Simulation summary

Calculations on As5Bi2Ga6In (#44) with GGA-PBEsol yield a V/N of 26 Å³/atom. With GAM, we obtain for Nb2Re2Se5Te3 (#156) (on the lattice of Pt2Re2Se5Te3) a N(E) within ~0.4 eV of EF of 0.700 states/eV per atom and a spin polarization near EF of 4.09 %. Calculations on AlCo2Cu2PbTi2 (#115) with SevenNet-l3i5 (machine-learned potential) (remark: without LO-TO splitting) yield a highest Γ-point phonon frequency of 311 1/cm. With AM05, we obtain for Br2IPbRb (#36) an effective mass of electrons of 0.47 m_e. Calculations on Hf3S7SeZr (#156) with DFT-LDA (remark: doubtful: it includes the strain energy of another functional's geometry) yield a heat of formation of -1.7 eV per atom. Calculations on W3Ir intermetallic (#223) with LAK yield a calculated energy band gap of 0.0 eV. In the lab, W3Ir (phase not stated) shows a band gap of 0 eV (a metal, no gap). With r2SCAN meta-GGA, we obtain for La2Ru3CoAl4 intermetallic (#115) (on the lattice of La2Ru3CoGa4) an average nearest-neighbor distance ⟨dNN⟩ of 2.580 Å and an average Al-site bond length (5 nearest neighbors) of 2.485 Å. With PET-OMAD-S (machine-learned potential), we obtain for AsCl3Mg3 (#6) (remark: without LO-TO splitting) a highest Γ-point phonon frequency of 363 1/cm. Calculations on Ac2H4Se (#166) (on the lattice of Ac2SH4) with GGA-PBEsol yield a VRH shear modulus G of 39.22 GPa, an aggregate Young's modulus Y (VRH) of 101.0 GPa, a C11 of 150.6 GPa, a C12 of 54.69 GPa and a C13 of 42.43 GPa. With HSEsol+SOC, we obtain for the potassium silver gold sulfide K2AgAuS2 (#187) (P-6m2 order with 0% unlike pairs) (remark: doubtful: so small a gap may close between the k-points) a calculated energy band gap of 0.0 eV. Calculations on Nb3MoRu2 (P4/mmm) (-2% biaxial strain in the (001) plane) with r2SCAN meta-GGA yield a strain perpendicular to the (001) plane of 1.847 %. Calculations on Fe2Pd3Au intermetallic (#123) (spins ferromagnetic) with GGA-PBEsol yield a heat of formation of -0.1 eV per atom. With HSE12, we obtain for YFeCd5 intermetallic (#123) (remark: not the ground state) a calculated energy band gap of 0.0 eV. With r2SCAN-L, we obtain for CsCl-type cadmium oxide (at 12 GPa) a N(E) within ~0.2 eV of EF of 0.257 states/eV per atom and a Fermi velocity averaged over the Fermi surface of 1.488 10⁵ m/s. Calculations on SrCu3Si4O12 (Im-3) with GGA-PBEsol (remark: without LO-TO splitting) yield a highest Γ-point phonon frequency of 737 1/cm. With MACE-MPA-0 (machine-learned potential), we obtain for the platinum tin selenide PtSnSe3 (#2) (P-1 order) (remark: doubtful: it includes the strain energy of another functional's geometry) a heat of formation of -0.3 eV per atom.